According to r²SCAN + SOC, holes in the valence band of GeAsSe [C2/m, No. 12] (remark: The undoped crystal's own electrons and holes change the coefficient by 10 μV/K or more up to 10¹⁸ per cm³ at 600 K and up to 10¹⁹ at 900 K, and the second set's often at heavier doping and lower temperature too. Those values, of which some even have their sign reversed, hang on the gap, and on giving electrons and holes the same relaxation time. r2SCAN usually makes a gap too narrow. HSE06 gives these bands a gap of 1.06 eV) has a thermopower at 600 K for a doping level of 1e+18 cm⁻³ of 545 μV K⁻¹, a thermopower at 600 K for a doping level of 1e+19 cm⁻³ of 432 μV K⁻¹, a thermopower at 600 K for a doping level of 1e+20 cm⁻³ of 242 μV K⁻¹ and a thermopower at 600 K for a doping level of 1e+21 cm⁻³ of 83 μV K⁻¹.
At the HSE06 + SOC level, holes in the valence band of Bi2ZnO4 [C2/m, No. 12] shows a thermopower at 600 K for a doping level of 1e+18 cm⁻³ of 644 μV K⁻¹, a thermopower at 600 K for a doping level of 1e+19 cm⁻³ of 446 μV K⁻¹, a thermopower at 600 K for a doping level of 1e+20 cm⁻³ of 255 μV K⁻¹ and a thermopower at 600 K for a doping level of 1e+21 cm⁻³ of 110 μV K⁻¹.